DFT results

MgPbBi2 (P4/mmm), -1.2% biaxial strain in the (001) plane by DFT-PBEsol (remark: doubtful) => E_strain 1.798 meV per atom
LaZn (Pm-3m), on the lattice of YZn by SevenNet-0 (machine-learned potential) => isotropic aggregate VP 3.674 km/s, transverse wave speed cT in a polycrystalline solid 1.542 km/s, Debye temperature (elastic) 182.7 K
NaBaTiBiO6 (F-43m), at 12 GPa by DFT-PBE => unit cell dimension a 7.981 Å, theoretical density 6.704 g cm⁻³, average nearest-neighbour interatomic distance 2.121 Å
PbHfO3 (P4mm), +1.6% uniaxial strain along [001] by DFT-PBEsol => unit cell dimension a 4.076 Å, c-axis lattice parameter 4.246 Å, theoretical density 10.21 g cm⁻³, average nearest-neighbour interatomic distance 2.127 Å, minimum first-shell distance around O 1.975 Å, longest O bond length in the first coordination shell 2.271 Å
Gd2Zr3Ge3 (Amm2) by PBE+U => computed E_CBM − E_VBM over the mesh k-points only (may exceed the true Eg, taken as 0 if below 0.1 eV) 0.00 eV
BaTiO3 (Amm2), +2% biaxial strain in the (010) plane, other dimensions held by PET-OMAD-S+D3(BJ) (machine-learned potential) => E_strain 10.63 meV per atom, average in-plane normal stress (+ tensile, − compressive) 6.462 GPa
Ge4C (C2/m) by DFT-PBEsol => ΔEf 0.36 eV atom⁻¹
Zn7S6Se (Imm2), -1% biaxial strain in the (001) plane by Stillinger-Weber (force field) => V/N 20.1 Å³/atom
ScTaO4 (I-4m2) by DFT-PBE => ΔEf -3.25 eV atom⁻¹
MnP-type nickel germanide by DFT-PBE => near-Fermi-level density of states (DOS, window half-width ≈ 0.2 eV) 0.325 states/eV per atom
Al2PAs (R3m), on the lattice of Ga2PAs by hybrid DFT (HSE06) => computed Eg 2.03 eV
orthorhombic perovskite YGaO3 by DFT-PBEsol => transverse wave speed cT in a polycrystalline solid 3.717 km/s, Debye temperature (elastic) 557.0 K
Hf3VWC5 (R3m), on the lattice of Ti3VWC5 by DFT (r2SCAN) => average nearest-neighbour interatomic distance 2.127 Å, average distance from the Hf site to its 6 nearest neighbors 2.189 Å
Ti5C2N3 (I4/mmm), on the lattice of Hf5C2N3 by DFT-PBE => near-Fermi-level density of states (DOS, window half-width ≈ 0.2 eV) 0.469 states/eV per atom
CoAl7 (P2/m) by DFT-PBEsol => unit cell dimension a 4.719 Å, b lattice parameter 2.807 Å, c-axis lattice parameter 8.954 Å, theoretical density 3.470 g cm⁻³, average nearest-neighbour interatomic distance 2.649 Å, β (conventional cell) 90.28 degrees
InGa2AlS6 (Cm) by LAK => computed minimum direct band gap 2.051 eV